Computed values

Compound  Case  Method  Remark  Result
α-cristobalite SiO2(101) with 4.9 single silanols per nm²  reaction O-H* + HfCl4 → O-HfCl3* + HCl (first ligand exchange), 1.63 nm² cell  ωB97M-V//r2SCAN+rVV10  not checked against measurements  E_ads before reaction (negative = bound) -1.24 eV; reaction energy from separated reactants to separated products -0.75 eV
otherwise H-saturated Si(111)  reaction Ga(CH3)3(g) → Ga(CH3)2* + CH3* (dissociative adsorption) at two neighbouring top atoms (bare Si and bare Si), cell cross-section 1.15 nm² parallel to the surface  r2SCAN+rVV10  not checked against measurements  E_ads before reaction (negative = bound) -0.48 eV; reaction energy ΔE, separated reactants → product -3.03 eV
Si0.5Ge0.5(100)(2×1) with one F per dimer atom  etch step F2(g) → 2 F (together on a further Si), with the surface's Ge-Si and Si-F parted (the first reaction of F2 near the Ge-Si back bond of (*Si)GeF3; once the site has reacted with 2 F2), bonded neighbors of one Si in the initial state: Si (2.35 Å), Si (2.37 Å), Si (2.37 Å), Ge (2.38 Å), lateral cell area 1.22 nm²  HSE06-D3(BJ)//r2SCAN+rVV10  not checked against measurements; one random arrangement of the alloy  E_ads before reaction (negative = bound) -0.05 eV; ΔE_rxn (separated reactants → product) -6.62 eV